We ran r2SCAN ΔSCF on r2SCAN+rVV10 geometries on an O atom (bonded to H and Si, and to Ru of the surface; donating an H bond to O) of intact adsorbed SiMe3(OH) on (2×2)-O/Ru(0001) (0.25 ML, hcp hollow) (coverage 0.99 per nm²) (remark: not checked against measurements) and found that its core-level O 1s binding-energy shift (relative to O bonded to H and Si in gaseous SiMe3(OH), after adding the adsorbate-free surface's work function) is -0.57 eV, its initial-state part of the O 1s shift (relative to O bonded to H and Si in gaseous SiMe3(OH), after adding the adsorbate-free surface's work function) is 2.19 eV and its final-state (screening) part of the O 1s shift (relative to O bonded to H and Si in gaseous SiMe3(OH), after adding the adsorbate-free surface's work function) is -2.76 eV. We ran HSE06 ΔSCF on r2SCAN geometries on an O atom (neighbours Ga at 1.91 Å (which has 4 O), Zn at 1.98 Å (4 O), Zn at 2.12 Å (4 O), Zn at 2.13 Å (5 O); 2.46 Å from the defect) at an O vacancy (charge +2; the missing O was bonded to 1 In, 1 Ga and 2 Zn; nearest metals Zn at 1.5 Å, Ga at 2.3 Å, In at 2.4 Å, Ga at 3.2 Å and Zn at 3.3 Å) in a-InGaZnO4 at a low density of 5.53 g/cm³ (remark: not checked against measurements; a learned potential made the glass; without the cell's charged background, about 0.2 eV higher per unit of positive charge) and found that its core-level O 1s binding-energy shift (relative to its element's mean in the defect-free film) is 0.31 eV.